| formula | symmetry | system | functional | remark | result |
|---|---|---|---|---|---|
| TiC | Fm3̄m | vacancy-assisted sodium migration, substituting for Ti, as a complex with a vacant Ti site | DFT-r2SCAN | not checked against measurements; a lower path may be missing; activation energies built on it missed their lab check | migration barrier in all three dimensions 4.72 eV; highest saddle-point energy for solute jumps, relative to the most stable solute–vacancy pair 4.72 eV |
| diffusion of the interstitial N along the coincidence interface of RuAl(110) with Ti(0001) | - | 10:18 lattice match, 5.3° rotation, strains of -2.2% and -4.2% in Ti | DFT-r2SCAN | this method missed its lab check; an idealized interface; the defect probably lies lower away from the interface | migration barrier Em, [001] direction 0.90 eV; migration barrier Em, [11̄0] direction 0.90 eV; lowest-direction migration energy relative to bulk -1.08 eV; migration barrier in the easiest direction minus the bulk's, plus the segregation energy -3.51 eV |
| NbN | P6̄m2 | iron hopping between interstitial positions | optB86b-vdW on r²SCAN geometries | not checked against measurements | migration barrier in all three dimensions 3.00 eV; formation energy of the highest transition state for Fe migration, referenced to bulk Fe 9.23 eV |
| RhSi | Pnma | vacancy-assisted molybdenum migration, substitutional on the Rh site, paired with a Rh vacancy, b < a < c setting | optB86b-vdW on r²SCAN geometries | not checked against measurements; an upper bound; activation energies built on it missed their lab check | activation energy for migration in the [010] direction 2.63 eV; upper limit of the migration energy within the (001) plane 2.84 eV; upper bound on the 3D migration barrier 3.38 eV; highest saddle-point energy for solute jumps, relative to the most stable solute–vacancy pair 2.63 eV |